formula & symmetry & system & theory & remark & result \\
\hline
Cd$_{3}$Mg$_{3}$SeTe$_{5}$ & Cm & - & PET-OMat-S (machine-learned potential) & without LO-TO splitting & highest-frequency Γ mode without LO–TO splitting 272 1/cm \\
Ruddlesden-Popper Sr2SnO4 & I4/mmm & +1% biaxial strain in the (001) plane & PBEsol+D3 & - & hole effective mass (harmonic mean over directions) 1.317 m0 \\